At the r2SCAN+rVV10, averaged at 300 K level, barium calcium telluride (BaCaTe2) [R-3m] shows a direction-averaged hole mass of 0.58 m_e. According to r2SCAN, averaged at 300 K, O6Sr2TeZn [I4/m] has a direction-averaged hole mass of 2.19 m_e. According to r2SCAN+rVV10, averaged at 300 K, lithium copper chloride (Li4CuCl5) [I4/mmm] has a direction-averaged hole mass of 0.99 m_e. At the a calculation of effective masses (r2SCAN on HSE06's structure, without spin-orbit coupling) level, silver palladium oxide (Ag2PdO2) [Immm] shows a direction-averaged hole mass of 0.63 m_e, an electron density-of-states effective mass of 0.57 m_e, a lightest principal electron mass of 0.43 m_e, an electron effective mass in the heaviest direction of 0.74 m_e, an energy separation to the next conduction band at the CBM of 2.09 eV and a hole DOS mass of 2.31 m_e. According to r2SCAN+rVV10, averaged at 300 K, defect chalcopyrite cadmium indium selenide [I-4] has a direction-averaged hole mass of 0.78 m_e. At the r2SCAN, averaged at 300 K level, bismuth indate [Pnma] shows a direction-averaged hole mass of 3.38 m_e. At the r2SCAN, averaged at 300 K level, thallium indium chloride (TlIn2Cl3) [Cmcm] shows a direction-averaged hole mass of 0.47 m_e. According to r2SCAN+rVV10, averaged at 300 K, NiS4SiTl2 [I4/mcm] has a direction-averaged hole mass of 0.732 m_e.